| Compound | Symmetry | Case | Functional | Lattice parameter along the a axis [Å] | Unit-cell parameter b [Å] | Unit-cell edge length c [Å] | Average of the 4 shortest interatomic distances from the doping site [Å] | Relative change in volume per atom [%] |
|---|---|---|---|---|---|---|---|---|
| Ga3InPAs3 | Pmm2 | Be dopant on a Ga site (Be_Ga) (next to 3 As and 1 P), sublattice concentration 1/12 | r²SCAN | 4.020 | 8.027 | 5.709 | 2.278 | -1.777 |